Simulation summary

Task: estimate the r2SCAN+rVV10 result for Ti3Os3SiP2 in P-62m.
Answer: volume 14 Å^3/atom

Task: estimate the r2SCAN+rVV10 result for the (101) SOF2 surface in #14.
Answer: surface energy 0.1 J m⁻²